compound  symmetry  system  functional  result
Sc4InN5  R-3m, no. 166  -  HSE03  theoretical band gap 1.22 eV
TaMoN  P4/nmm, no. 129  -  PBE  average DOS within approximately ±0.4 eV of the Fermi level 0.287 states/eV per atom
Sc2AlN3 (001)  Immm, no. 71  t_film = 18.5 Å  LDA  electron affinity 3.13 eV
AlGaH6  Imma, no. 74  -  r²SCAN  formation enthalpy 0.11 eV per atom